Simulation summary

With r²SCAN, we obtain for Ta₂MoOs (No. 225) a ratio of the density of states at the Fermi level to its mean on the emptier side of 0.43 and a mean density of states on the emptier side of 0.58 per eV per atom.